Calculated properties

| Formula | Symmetry | Case | Method | Remark | Result |
|---|---|---|---|---|---|
| CsOsBr6 | R-3m | - | DFT (PBEsol) | doubtful: the gap is so narrow that the bands may be crossed or inverted | calculated band gap E$_g$ 0.11 eV |
| Ga$_2$CuIr$_2$FeTi$_2$ | P$\bar{4}$m2 | P-4m2 order with 67% unlike pairs | DFT (PBEsol) | doubtful | spin polarization P close to the Fermi level 17.22 %; maximum spin magnetic moment on a single atom 1.125 μ_B |
| CdPt$_4$U | F$\bar{4}$3m | - | r2SCAN meta-GGA | not the ground state | calculated band gap E$_g$ 0.00 eV |
| Ni$_3$Mn$_3$Li$_5$Mg | Imm2 | - | HISS | - | average DOS within approximately ±0.4 eV of the Fermi level 0.307 states/eV per atom; spin polarization P close to the Fermi level -28.32 %; maximum spin magnetic moment on a single atom 4.445 μ_B |
| MgGeO3 | P21/m | at 4 GPa | rev-vdW-DF2 | - | effective mass of electrons 0.36 m_0 |
| In$_4$Rh$_6$TiHf | Amm2 | +1% biaxial strain in the (001) plane | r2SCAN meta-GGA | - | cell volume per atom 16.5 Å³ per atom |
| Pd$_2$PtFeMn$_2$ | P4mm | +3% uniaxial strain along [110] | LDA (VWN) | not the ground state | magnetic moment 2.03 μ_B/atom |
| Bi$_8$NiZnRh$_2$ | I4/mmm | - | HSE06 hybrid DFT | without LO-TO splitting | maximum zone-center phonon frequency (no LO-TO splitting) 132 cm-1 |
| PtPd$_5$ | P$\bar{6}$2m | on the lattice of Pd5Ni | EAM (force field) | - | elastic stiffness coefficient c$_{44}$ 48.65 GPa; Poisson's ratio (Voigt–Reuss–Hill average) 0.378; polycrystalline longitudinal sound velocity 4.829 km/s; polycrystalline transverse sound velocity 2.139 km/s; Debye temperature Θ$_D$ from the average sound velocity 295.8 K |
| Sc$_4$TeS$_2$ | Cmcm | - | vdW-DF3-opt2 | - | calculated band gap E$_g$ 0.00 eV |
| UNaO$_4$ | R$\bar{3}$m | +2.4% biaxial strain in the (0001) plane | HSE12s | - | calculated band gap E$_g$ 0.00 eV |
| Co2Pt5Ni5 | C2/m | - | DFT (PBEsol) | - | average DOS within approximately ±0.4 eV of the Fermi level 1.299 states/eV per atom; spin polarization P close to the Fermi level -39.21 %; maximum spin magnetic moment on a single atom 1.897 μ_B |
| C$_{18}$H$_{10}$F$_3$NO$_6$S$_4$ | P$\bar{1}$ | - | TM | - | calculated min. direct gap 1.077 eV |
| NbCrSr$_2$O$_6$ | C2/m | spins ferromagnetic | HSE06 hybrid DFT | - | magnetic moment 0.30 μ_B/atom |
| Sn2H2Cl4 | P21/c | at 2 GPa | rVV10 | - | calculated min. direct gap 2.631 eV |
| CuAu$_3$Re | C2/c | - | DFT (PBEsol) | - | cell length a 4.754 Å; b-axis lattice constant 14.05 Å; c 4.766 Å; crystal density 17.96 g cm⁻³; mean nearest-neighbor separation 2.720 Å; angle β between the conventional lattice vectors a and c 102.5 degrees |
| Zn$_3$Ge | Immm | - | r2SCAN meta-GGA | - | cell volume per atom 16.2 Å³ per atom |
| NbBAsO | P4/nmm | - | PBEsol+DMFT | - | long-time d-shell moment in the paramagnet (maximum over sites) 0.193 μ_B; maximum instantaneous local moment of a d shell 1.621 μ_B; mass enhancement factor 1.181 |
| AuAgK$_2$S$_2$ | Ama2 | - | DFT (PBEsol) | - | crystal density 5.098 g cm⁻³; mean nearest-neighbor separation 2.738 Å; cell length a 9.241 Å; b-axis lattice constant 14.85 Å; c 8.493 Å |
| Pt$_2$MnSc | P4/mmm | - | r2SCAN meta-GGA | - | average DOS within approximately ±0.2 eV of the Fermi level 0.314 states/eV per atom; ⟨v$_F$⟩ 5.078 10⁵ m/s; spin polarization P close to the Fermi level -62.68 %; maximum spin magnetic moment on a single atom 3.914 μ_B |
| Hf2Co3Si | P63/mmc | - | r2SCAN meta-GGA | - | cell volume per atom 13.4 Å³ per atom |
| TiSnBr$_6$ | Fm$\bar{3}$m | - | SevenNet-0 (machine-learned potential) | - | cell volume per atom 42.9 Å³ per atom |
| Pd$_4$Ni$_3$La$_2$ | Fmmm | - | MACE-MPA-0 (machine-learned potential) | - | cell volume per atom 17.5 Å³ per atom |
| Co2SiGe | Cm | -0.8% uniaxial strain along [001] | MACE-MPA-0 (machine-learned potential) | - | cell volume per atom 12.5 Å³ per atom |
| HgZnMg$_4$As$_4$ | P3m1 | -1.5% uniaxial strain along [0001] | PET-MAD-S 1.6+D3(BJ) (machine-learned potential) | - | elastic strain energy 1.401 meV/atom; uniaxial tensile stress (negative in compression) -1.443 GPa |
| CuHS | Aem2 | - | rSCAN | - | harmonic mean of the directional hole effective masses 0.577 m_0 |
| Cs2MgGeS4 | I-42m | - | DFT (PBEsol) | - | elastic stiffness coefficient c$_{13}$ 7.13 GPa; elastic stiffness coefficient c$_{33}$ 103.0 GPa; elastic stiffness coefficient c$_{44}$ 8.22 GPa; Poisson's ratio (Voigt–Reuss–Hill average) 0.294; polycrystalline longitudinal sound velocity 3.366 km/s; polycrystalline transverse sound velocity 1.819 km/s |
| MgMoNbC | P$\bar{3}$m1 | - | r2SCAN+SOC | doubtful: it includes the strain energy of another functional's geometry | ΔE$_f$ -0.18 eV per atom |
| InWO$_4$ | Cmmm | -2% uniaxial strain along [010] | HSE06 hybrid DFT | doubtful: the k-mesh, or the interpolation on it, may be too coarse | average DOS within approximately ±0.2 eV of the Fermi level 0.064 states/eV per atom |
| Hf2Ge | I4/mcm | -1.5% uniaxial strain along [110] | DFT (PBEsol) | doubtful | average DOS within approximately ±0.2 eV of the Fermi level 0.403 states/eV per atom |
| GaAlZn$_2$Y | P222$_1$ | - | DFT (PBEsol) | - | average DOS within approximately ±0.4 eV of the Fermi level 0.245 states/eV per atom; relative energy vs. Pma2 ordering -0.889 meV/atom |
| Al$_2$Ca | R$\bar{3}$m | - | HSE06 hybrid DFT | doubtful | ⟨v$_F$⟩ 9.876 10⁵ m/s |